Simulation summary

| compound | symmetry | system | functional | remark | result |
|---|---|---|---|---|---|
| Hf₂Sn₂S₅Se₃ | No. 156 | neutral V_S (site 5 of 5), 48-site supercell | DFT (LDA) | doubtful: the moment doesn't fit the electron count, so bands are partly filled on this k-mesh | computed max. energy gap near E_F 0.225 eV; computed occupied-unoccupied gap 0.000 eV |
| RbZn₄P₃ | No. 166 | S_P (4-fold site), on 1 of 12 sublattice sites | MS-PBEl | doubtful: it includes the strain energy of another functional's geometry | energy of substitution -0.60 eV |
| RhPt₃Pd₃ | No. 148 | (101̄1) face, t_film = 11.4 Å | BEEF-vdW | - | electron work function 5.55 eV |
| CoNi₃ | No. 44 | - | MEAM (force field) | - | average volume per atom 11.0 Å³ per atom |
| AlB2P3 | P3m1 | Si substituting for P (site 4 of 6), 1 in 18 | hybrid DFT (HSE06) | - | computed occupied-unoccupied gap 0.000 eV |
| ScAu₄ | No. 87 | (001) face, t_film = 8.1 Å | hybrid DFT (HSE06) | - | computed energy band gap 0.00 eV |
| Nb₅Mo₄Cu | No. 123 | (101) face, t_film = 9.4 Å | DFT (LDA) | doubtful: it includes the strain energy of another functional's geometry | surface energy σ 3.44 J/m2 |
| Hf₂VPt | No. 123 | (110) face, t_film = 4.6 Å | DFT (r2SCAN) | - | average nearest-neighbor distance ⟨d_NN⟩ 2.603 angstrom; vertical distance between the film's topmost and bottommost nuclei 2.551 angstrom; separation of the closest pair of atoms 2.569 angstrom |
| B₁₃C₂ | No. 166 | Br_B (next to 2 C), on 1 of 26 sublattice sites | BEEF-vdW | doubtful: it includes the strain energy of another functional's geometry | energy of substitution 5.49 eV |
| ordered Ag₈Si₀.₅Ge₀.₅ | No. 12 | - | GFN1-xTB (tight binding) | - | shear modulus (VRH average) 16.71 GPa; Young's modulus (Voigt–Reuss–Hill average) 47.78 GPa; Γ-point frequency of the computational cell's topmost phonon branch 174.0 cm⁻¹; energy of mixing ΔE_mix (reference states: Ag₈Ge and Ag₈Si, both in space group I4/mmm) -2.969 meV per atom; Hill-averaged Poisson ratio 0.430; longitudinal wave velocity of the polycrystalline aggregate 3.853 km/s |
| TiNb₁₀ | No. 12 | (001) face, t_film = 12.3 Å | DFT-PBEsol | - | N(E) within ~0.2 eV of E_F 1.391 states/eV per atom |
| In3Ga3AsSb5 | Cm | neutral In-on-Ga antisite (next to 4 Sb), 36-atom cell, from the pure elements | PET-OMat-S (machine-learned potential) | - | defect formation energy -0.01 eV |